DFT results

α-BeI2 / PBE0@PBE / calculated smallest valence-to-conduction band gap at the same k-point 5.614 eV
AlGaN2 (Pm), -2.4% biaxial strain in the (010) plane / PBEsol / calculated smallest valence-to-conduction band gap at the same k-point 3.056 eV
Ge4SSe3 (Pm) / B3LYP / calculated smallest valence-to-conduction band gap at the same k-point 2.031 eV
AlGaS3 (R32) / HSE06@PBE / calculated smallest valence-to-conduction band gap at the same k-point 2.446 eV
Ag2AlBZrO6 (R3m), on the lattice of K2AlBZrO6 / PBE0@PBE / calculated smallest valence-to-conduction band gap at the same k-point 3.182 eV
Pb2OSe (P-4m2) / r2SCAN+rVV10 (remark: doubtful: the gap is so narrow that the bands may be crossed or inverted) / calculated smallest valence-to-conduction band gap at the same k-point 0.136 eV
Ge7Si3 (R3m), -1.5% biaxial strain in the (0001) plane / PBE / calculated smallest valence-to-conduction band gap at the same k-point 0.497 eV
antifluorite Be2C, +3% uniaxial strain along [110] / GW (G0W0@PBE) / calculated smallest valence-to-conduction band gap at the same k-point 4.873 eV
InVCGe (R3m) / PW91 / calculated smallest valence-to-conduction band gap at the same k-point 0.605 eV
Sr2ZnMoO6 (Fm-3m), +1.5% biaxial strain in the (110) plane / PBE0@PBE / calculated smallest valence-to-conduction band gap at the same k-point 4.834 eV
HfZrTi2O8 (P422), -3% uniaxial strain along [110] / PBEsol / calculated smallest valence-to-conduction band gap at the same k-point 2.886 eV
Hf2BiKO6 (C2/m) / HSE06@PBE / calculated smallest valence-to-conduction band gap at the same k-point 4.396 eV
CaTi2O5 (Pmmn), at 10 GPa / PBE / calculated smallest valence-to-conduction band gap at the same k-point 2.677 eV
PdRbCsBr5F (Imm2) / r2SCAN / calculated smallest valence-to-conduction band gap at the same k-point 1.027 eV
AlNbO4 (P-4m2), at 2 GPa / HSE06@PBE / calculated smallest valence-to-conduction band gap at the same k-point 4.266 eV
Zn3MgF8 (Immm) / GLLB-SC / calculated smallest valence-to-conduction band gap at the same k-point 7.702 eV